ordered Al<sub>1.5</sub>In<sub>0.5</sub>O<sub>3</sub> (space group C2/m)
functional: PBEsol
one-third of the trace of the high-frequency dielectric tensor: 4.252
mean long-wavelength refractive index: 2.062

potassium germyl (KGeH<sub>3</sub>) (space group P2<sub>1</sub>/m)
functional: PBEsol
one-third of the trace of the high-frequency dielectric tensor: 4.164
mean long-wavelength refractive index: 2.041

C<sub>3</sub>N<sub>6</sub>Y<sub>2</sub> (space group C2/m)
functional: PBEsol
one-third of the trace of the high-frequency dielectric tensor: 4.645
mean long-wavelength refractive index: 2.155

GaAl6N7 (space group Imm2)
functional: PBEsol
one-third of the trace of the high-frequency dielectric tensor: 4.781
mean long-wavelength refractive index: 2.187

Ba2AuN (space group R-3m)
functional: EV93
remark: doubtful
one-third of the trace of the high-frequency dielectric tensor: 9.943
mean long-wavelength refractive index: 3.153

Mg2Cd2S3Se (space group Amm2)
functional: PBEsol
one-third of the trace of the high-frequency dielectric tensor: 5.281
mean long-wavelength refractive index: 2.298

AlRbSe<sub>2</sub> (space group C2/c)
functional: PBEsol
one-third of the trace of the high-frequency dielectric tensor: 4.128
E<sub>onset</sub> (α = 10 μm⁻¹): 3.701 eV
R(589 nm): 16.16 %
RI at 589 nm: 2.345
optical constant k at λ = 589 nm: 0.000
RI at 193 nm: 2.122

Cs2SnF6 (space group P-3m1)
functional: PBEsol
one-third of the trace of the high-frequency dielectric tensor: 2.322
mean long-wavelength refractive index: 1.524
birefringence Δn (n<sub>e</sub> − n<sub>o</sub>): -0.023

Cd<sub>4</sub>HgS<sub>4</sub>Se<sub>2</sub>Zn (space group Cm)
functional: PBEsol
remark: doubtful
one-third of the trace of the high-frequency dielectric tensor: 7.714
mean long-wavelength refractive index: 2.777

LiO<sub>2</sub>RbZn (space group C2/m)
functional: PBEsol
one-third of the trace of the high-frequency dielectric tensor: 3.638
mean long-wavelength refractive index: 1.907

AgI<sub>4</sub>KLi<sub>2</sub> (space group Aem2)
functional: PBEsol
one-third of the trace of the high-frequency dielectric tensor: 3.429
mean long-wavelength refractive index: 1.852

AsO<sub>8</sub>VY<sub>2</sub> (space group I-4m2)
functional: EV93
one-third of the trace of the high-frequency dielectric tensor: 3.726
mean long-wavelength refractive index: 1.930
birefringence Δn (n<sub>e</sub> − n<sub>o</sub>): 0.174

Ca2PdPtO6 (space group P312)
functional: EV93
one-third of the trace of the high-frequency dielectric tensor: 4.869
mean long-wavelength refractive index: 2.207

Sr2MgV2O8 (space group R-3m)
functional: PBEsol
one-third of the trace of the high-frequency dielectric tensor: 3.984
mean long-wavelength refractive index: 1.996
birefringence Δn (n<sub>e</sub> − n<sub>o</sub>): 0.017

Mg<sub>3</sub>Se<sub>2</sub>Te (space group Cc)
functional: LDA
one-third of the trace of the high-frequency dielectric tensor: 5.135
mean long-wavelength refractive index: 2.266

Al<sub>4</sub>BaO<sub>7</sub> (space group P6<sub>3</sub>/m)
functional: PBEsol
one-third of the trace of the high-frequency dielectric tensor: 3.256
mean long-wavelength refractive index: 1.805
birefringence Δn (n<sub>e</sub> − n<sub>o</sub>): 0.043

Ba<sub>2</sub>O<sub>3</sub>SSr<sub>2</sub> (space group I4/mmm)
functional: SG4
one-third of the trace of the high-frequency dielectric tensor: 4.505
mean long-wavelength refractive index: 2.123

Ba<sub>2</sub>Hf<sub>3</sub>O<sub>12</sub>Pb<sub>2</sub>Zr (space group P-4m2)
functional: PBEsol
one-third of the trace of the high-frequency dielectric tensor: 5.817
mean long-wavelength refractive index: 2.412
birefringence Δn (n<sub>e</sub> − n<sub>o</sub>): 0.000

AgI<sub>3</sub>Li<sub>2</sub> (space group Cmc2<sub>1</sub>)
functional: PBEsol
one-third of the trace of the high-frequency dielectric tensor: 3.859
mean long-wavelength refractive index: 1.964

Cs<sub>4</sub>La<sub>4</sub>SSe<sub>3</sub>Te<sub>4</sub> (space group R3m)
functional: PBEsol
one-third of the trace of the high-frequency dielectric tensor: 5.959
mean long-wavelength refractive index: 2.441

zinc metasilicate (ZnSiO<sub>3</sub>) (space group R3m)
functional: PBEsol
one-third of the trace of the high-frequency dielectric tensor: 4.098
mean long-wavelength refractive index: 2.024
lab value: ZnSiO3 (amorphous): refractive index = 1.65 (at 589 nm)

Na3Ag2AuC6 (space group C2/m)
functional: PBEsol
one-third of the trace of the high-frequency dielectric tensor: 4.513
mean long-wavelength refractive index: 2.124

K<sub>2</sub>Rh<sub>2</sub>S<sub>3</sub>Se (space group Cm)
functional: PBEsol
remark: doubtful
one-third of the trace of the high-frequency dielectric tensor: 10.39
mean long-wavelength refractive index: 3.223

AgBS<sub>2</sub> (space group R3c)
functional: PBEsol
one-third of the trace of the high-frequency dielectric tensor: 6.024
E<sub>onset</sub> (α = 10 μm⁻¹): 2.301 eV
R(589 nm): 27.26 %
RI at 589 nm: 3.157
optical constant k at λ = 589 nm: 0.283
RI at 193 nm: 2.166